DFT results

IrAl(110)/Pca2_1-Hf0.5Zr0.5O2(001)/IrAl(110) heterostructure under short-circuit boundary conditions, 8 cation planes thick, ordered alloy, CsCl-type IrAl strained to fit the film, abrupt single-domain model, polarization counted from cubic fluorite, at the interface that the polarization points toward
functional: r2SCAN+rVV10
remark: not checked against measurements
distance between the film's outermost cation plane and the first electrode plane: 2.55 Å
intralayer buckling of the electrode's 1st layer: 0.53 Å
Bader charge summed over the near half of the electrode, per interface area: -0.84 e/nm²
average Bader charge of the film's outermost O atoms: -1.34 e
maximum height of the film's O atoms above its outermost cation plane: 0.64 Å

N2 on Cu(111)
functional: optB88-vdW//rev-vdW-DF2
remark: the same calculation in rev-vdW-DF2 missed its lab check
adsorption energy (negative values indicate binding): -0.10 eV
energy of formation from NH3(g) and H2(g): 1.44 eV

monoclinic (P21/c) Hf0.5Zr0.5O2 with Er on 12.5% of the cation sites and compensating vacancies on 3.12% of the O sites, stress-free, one quasi-random Hf14Zr14Er4O62 cell
functional: r2SCAN meta-GGA
mean static relative permittivity at constant strain: 18.5
lowest principal static dielectric constant at constant strain: 15.9
intermediate principal static dielectric constant at constant strain: 18.9
largest eigenvalue of the static dielectric tensor at fixed strain: 20.5

bixbyite indium oxide, Al_{In}–N_{O} center, lowest-energy configuration for each charge state
functional: r2SCAN meta-GGA
remark: not checked against measurements
relaxation volume at charge +2, Fermi level at the top of the valence band: -1.7 Å³
relaxation volume of the defect with charge +2, electron chemical potential at the CBM: 9.1 Å³

gas-phase dissociation SnMe(vinyl) → SnMe + C2H3
functional: B2GP-PLYP-D3(BJ)//ωB97X-D3(BJ)
remark: not checked against measurements
bond cleavage energy at 0 K: 2.82 eV

isolated slab with 6 metal-atom layers built from bulk P42/nmc ZrO2 in the (001) orientation, orientation given for a 3.6 × 3.6 × 5.2 Å bulk cell, each surface carrying 4 adsorbed H2O per 26 Å²
functional: HSE06 on r2SCAN+rVV10 geometries
remark: not checked against measurements; it may have no barrier to the lower form; some molecules are loosely bound and turn easily; sensitive to the arrangement of H; only metastable; the k-mesh can miss a band edge
average bulk-based EA of the two surfaces: 2.55 eV

periodic (001) heterostructure of alternating SrTiO3 and SrZrO3 perovskite layers, 1/1 cation-layer stacking, stress-free Pc structure
functional: DD-PBE0 on r2SCAN+rVV10 geometries
remark: not checked against measurements
computed band gap: 4.34 eV

the reaction cyclo[CH(O)CH2CHCHCHCH]* + O* → cyclo[CH(O)CHCHCHCHCH]* + OH* on Rh(111)
functional: harmonic transition-state theory on rev-vdW-DF2
remark: this method missed its lab check on barriers; a lower path, on which other bonds change too, may exist
log10 of the forward rate constant in s⁻¹ at 200 °C, per site at unit coverages: 1.3
log10 of the forward rate constant in s⁻¹ at 300 °C, per site at unit coverages: 3.4
log10 of the forward rate constant in s⁻¹ at 400 °C, per site at unit coverages: 4.9
lg(k_rev/s⁻¹) at 300 °C, site-normalised, unit coverages: 0.3